First-principles data

tetragonal Zn₄AgAu₅(110) surface in P4/mmm, 8.6 Å thick film | N12 (remark: doubtful: it includes the strain energy of another functional's geometry) | surface energy γ: 0.95 J/m²
rhombohedral Cu₃Ca(112̄0) surface in R3̄m, 8.2 Å thick film | PBEsol | surface energy γ: 1.22 J/m²